Task: estimate the r2SCAN ΔSCF on r2SCAN+rVV10 geometries result for a surface Al atom (bonded to 3 N, and to O of the adsorbate; 1.8 Å below the adsorbate-free surface's top heavy atom; Al-N 1.86 to 1.88 Å, Al-adsorbate O 1.93 Å) beside intact adsorbed acetylacetone (enol) on AlN (0001) face with adsorbed fluorine (F/top-layer Al atomic ratio = 0.75) (adsorbed at an areal density of 1.00/nm²) (remark: its lab check passed, but had no case like this; the slab has an unscreened polarization field; a bond of the surface opens).
Answer: final-state term of ΔEB(Al 2p3/2) relative to the substrate peak 0.20 eV